Calculated properties

Crystal, Symmetry, System, lab value, Theory, Result
rhombohedral SrCa3Ag6Ge2, R3m, -, -, PET-MAD-S 1.6 (machine-learned potential), shear modulus (Hill average) 24.71 GPa; Young's modulus (Hill average) 65.12 GPa; elastic constant C11 106.7 GPa; elastic constant C12 49.85 GPa; elastic constant C13 36.88 GPa; elastic constant C33 83.14 GPa
monoclinic NiAs2, C2/c, -, -, DFT (r2SCAN), shear modulus (Hill average) 54.04 GPa; Young's modulus (Hill average) 134.9 GPa; Poisson's ratio (Hill average) 0.248; longitudinal speed of sound in a polycrystal 4.965 km/s; transverse speed of sound in a polycrystal 2.874 km/s
tetragonal Ca4In, I4/m, -, -, DFT-LDA, shear modulus (Hill average) 9.61 GPa; Young's modulus (Hill average) 25.44 GPa; elastic constant C11 33.09 GPa; elastic constant C12 18.40 GPa; elastic constant C13 17.98 GPa; elastic constant C33 42.49 GPa
rhombohedral CdB2SiO6, R-3, -, -, MACE-MPA-0 (machine-learned potential), shear modulus (Hill average) 79.11 GPa; Young's modulus (Hill average) 203.8 GPa; elastic constant C11 385.0 GPa; elastic constant C12 120.3 GPa; elastic constant C13 82.92 GPa; elastic constant C33 193.8 GPa
monoclinic Zn2Sn2AsSb3, C2, -, -, SevenNet-l3i5 (machine-learned potential), shear modulus (Hill average) 13.15 GPa; Young's modulus (Hill average) 35.86 GPa; Poisson's ratio (Hill average) 0.363; longitudinal speed of sound in a polycrystal 3.365 km/s; transverse speed of sound in a polycrystal 1.559 km/s; elastic Debye temperature 166.4 K
tetragonal YRu2Zn2C, P4/mmm, -, -, SevenNet-0 (machine-learned potential), shear modulus (Hill average) 44.42 GPa; Young's modulus (Hill average) 121.0 GPa; elastic constant C11 270.0 GPa; elastic constant C12 121.7 GPa; elastic constant C13 91.22 GPa; elastic constant C33 196.2 GPa
trigonal Al6N2P3As, P3m1, -, -, DFT (PBEsol), shear modulus (Hill average) 42.16 GPa; Young's modulus (Hill average) 110.6 GPa; elastic constant C11 145.0 GPa; elastic constant C12 69.58 GPa; elastic constant C13 58.94 GPa; elastic constant C33 225.6 GPa
orthorhombic Ti4Mo3Pt, Pmmm, -, -, MACE-MPA-0 (machine-learned potential), shear modulus (Hill average) 48.05 GPa; Young's modulus (Hill average) 131.1 GPa; Poisson's ratio (Hill average) 0.364; longitudinal speed of sound in a polycrystal 5.022 km/s; transverse speed of sound in a polycrystal 2.324 km/s; elastic Debye temperature 311.0 K
tetragonal CsRb3Ca4As2Sb2, I4mm, -, -, DFT (PBEsol), shear modulus (Hill average) 10.59 GPa; Young's modulus (Hill average) 27.01 GPa; highest zone-centre vibration of the computed cell 235.0 cm⁻¹; energy of mixing from Cs2Ca2AsSb and Rb2Ca2AsSb in the P4mm structure 1.303 meV/atom; Poisson's ratio (Hill average) 0.275; longitudinal speed of sound in a polycrystal 3.125 km/s
MgSnPbTe3, Imm2, -, -, PET-OMAD-S (machine-learned potential), shear modulus (Hill average) 20.90 GPa; Young's modulus (Hill average) 53.56 GPa; Poisson's ratio (Hill average) 0.281; longitudinal speed of sound in a polycrystal 3.196 km/s; transverse speed of sound in a polycrystal 1.764 km/s; elastic Debye temperature 187.9 K
monoclinic NaIn2GaI4, P2/m, -, -, DFT (PBEsol), shear modulus (Hill average) 7.94 GPa; Young's modulus (Hill average) 20.83 GPa; Poisson's ratio (Hill average) 0.312; longitudinal speed of sound in a polycrystal 2.474 km/s; transverse speed of sound in a polycrystal 1.293 km/s
orthorhombic Ca2AsF, Pmmn, -, -, PET-MAD-S 1.6 (machine-learned potential), shear modulus (Hill average) 30.87 GPa; Young's modulus (Hill average) 77.62 GPa; Poisson's ratio (Hill average) 0.257; longitudinal speed of sound in a polycrystal 5.407 km/s; transverse speed of sound in a polycrystal 3.092 km/s; elastic Debye temperature 363.0 K
tetragonal CdIn2SiAs4, I-42m, -, -, DFT (PBEsol), shear modulus (Hill average) 29.02 GPa; Young's modulus (Hill average) 75.13 GPa; elastic constant C11 88.78 GPa; elastic constant C12 46.66 GPa; elastic constant C13 48.86 GPa
cubic NbIrPb, F-43m, -, -, PET-MAD-S 1.6 (machine-learned potential), shear modulus (Hill average) 60.20 GPa; Young's modulus (Hill average) 160.8 GPa; elastic constant C11 246.5 GPa; elastic constant C12 120.8 GPa; elastic constant C44 58.49 GPa; Poisson's ratio (Hill average) 0.335
tetragonal Lu2SiSe, P4/mmm, -, -, PET-OMat-S (machine-learned potential), shear modulus (Hill average) 37.07 GPa; Young's modulus (Hill average) 95.58 GPa; elastic constant C11 108.7 GPa; elastic constant C12 89.98 GPa; elastic constant C13 22.11 GPa; elastic constant C33 194.9 GPa
monoclinic In3GaP2Sb2, Cm, -, -, DFT (PBEsol), shear modulus (Hill average) 26.86 GPa; Young's modulus (Hill average) 69.22 GPa; Poisson's ratio (Hill average) 0.288; Vickers hardness (empirical estimate) 4.056 GPa; longitudinal speed of sound in a polycrystal 4.131 km/s; transverse speed of sound in a polycrystal 2.252 km/s
monoclinic Ca2SiO4, P21/m, -, Ca2SiO4 (phase not stated): Young's modulus 140 GPa, DFT (PBEsol), shear modulus (Hill average) 40.79 GPa; Young's modulus (Hill average) 108.4 GPa; energy relative to the Pnma structure 38.10 meV/atom; Poisson's ratio (Hill average) 0.329; longitudinal speed of sound in a polycrystal 7.127 km/s
trigonal YGaN2, P3m1, on the lattice of YAlN2, -, DFT (PBEsol), shear modulus (Hill average) 34.21 GPa; Young's modulus (Hill average) 95.32 GPa; elastic constant C11 208.4 GPa; elastic constant C12 106.8 GPa; elastic constant C13 125.9 GPa
trigonal AgCu3Pt2, P3m1, -, -, EAM (force field), shear modulus (Hill average) 45.49 GPa; Young's modulus (Hill average) 123.5 GPa; elastic constant C11 241.2 GPa; elastic constant C12 129.2 GPa; elastic constant C13 89.70 GPa; elastic constant C33 214.2 GPa
monoclinic CaV2O6, C2/m, -, -, DFT (PBEsol), shear modulus (Hill average) 26.85 GPa; Young's modulus (Hill average) 61.15 GPa; Poisson's ratio (Hill average) 0.139; longitudinal speed of sound in a polycrystal 4.603 km/s; transverse speed of sound in a polycrystal 2.981 km/s; elastic Debye temperature 399.0 K
cubic Sr4Cd, Pm-3m, -, -, PET-OMat-S (machine-learned potential), shear modulus (Hill average) 6.09 GPa; Young's modulus (Hill average) 15.85 GPa; elastic constant C11 24.66 GPa; elastic constant C12 7.68 GPa; elastic constant C44 4.86 GPa; Poisson's ratio (Hill average) 0.302
hexagonal LiTiNO, P-6m2, -, -, PET-MAD-S 1.6 (machine-learned potential), shear modulus (Hill average) 69.97 GPa; Young's modulus (Hill average) 184.5 GPa; elastic constant C11 238.7 GPa; elastic constant C12 190.3 GPa; elastic constant C13 57.07 GPa; elastic constant C33 439.4 GPa
rhombohedral NiGeO3, R-3, -, -, HSEsol, shear modulus (Hill average) 113.1 GPa; Young's modulus (Hill average) 292.0 GPa; elastic constant C11 425.3 GPa; elastic constant C12 178.6 GPa; elastic constant C13 138.5 GPa; elastic constant C33 350.1 GPa
monoclinic NiPdAg2O4, P2/m, -, -, hybrid DFT (HSE06), shear modulus (Hill average) 41.57 GPa; Young's modulus (Hill average) 113.1 GPa; highest zone-centre vibration of the computed cell 689.6 cm⁻¹; Poisson's ratio (Hill average) 0.360; longitudinal speed of sound in a polycrystal 5.080 km/s; transverse speed of sound in a polycrystal 2.377 km/s
monoclinic Rb3NaI8, Cm, -, -, DFT (PBEsol), shear modulus (Hill average) 2.37 GPa; Young's modulus (Hill average) 6.56 GPa; Poisson's ratio (Hill average) 0.386; longitudinal speed of sound in a polycrystal 1.823 km/s; transverse speed of sound in a polycrystal 0.786 km/s
rhombohedral Hg2Cd3S4Se, R3m, -, -, Stillinger-Weber (force field), shear modulus (Hill average) 31.90 GPa; Young's modulus (Hill average) 81.49 GPa; elastic constant C11 105.8 GPa; elastic constant C12 39.36 GPa; elastic constant C13 36.62 GPa; elastic constant C33 111.7 GPa
monoclinic CsRbThSrS4, P2/m, -, -, MACE-MPA-0 (machine-learned potential), shear modulus (Hill average) 20.25 GPa; Young's modulus (Hill average) 51.05 GPa; Poisson's ratio (Hill average) 0.261; longitudinal speed of sound in a polycrystal 3.813 km/s; transverse speed of sound in a polycrystal 2.170 km/s; elastic Debye temperature 225.8 K
trigonal AlAu2Cu9, P-3m1, -, -, MACE-MPA-0 (machine-learned potential), shear modulus (Hill average) 43.77 GPa; Young's modulus (Hill average) 118.3 GPa; highest zone-centre vibration of the computed cell 284.9 cm⁻¹; energy of mixing from AuCu3 and AlCu3 in the Pm-3m structure 12.18 meV/atom; Poisson's ratio (Hill average) 0.352; longitudinal speed of sound in a polycrystal 4.297 km/s
tetragonal InGa4N5, I-4, -, -, PET-OMAD-S (machine-learned potential), shear modulus (Hill average) 83.51 GPa; Young's modulus (Hill average) 214.9 GPa; elastic constant C11 258.4 GPa; elastic constant C12 110.5 GPa; elastic constant C13 134.4 GPa; elastic constant C33 238.2 GPa
rhombohedral BAl4AsSb4, R3m, -, -, PET-OMAD-S (machine-learned potential), shear modulus (Hill average) 25.11 GPa; Young's modulus (Hill average) 65.52 GPa; elastic constant C11 82.12 GPa; elastic constant C12 39.72 GPa; elastic constant C13 36.38 GPa; elastic constant C33 118.5 GPa
LuMoO4I, C2/m, -, -, DFT (PBEsol), shear modulus (Hill average) 22.50 GPa; Young's modulus (Hill average) 61.41 GPa; Poisson's ratio (Hill average) 0.365; longitudinal speed of sound in a polycrystal 4.221 km/s; transverse speed of sound in a polycrystal 1.949 km/s
rhombohedral NaRhTe2, R-3m, -, -, DFT-LDA, shear modulus (Hill average) 23.20 GPa; Young's modulus (Hill average) 59.94 GPa; elastic constant C11 113.6 GPa; elastic constant C12 40.20 GPa; elastic constant C13 29.94 GPa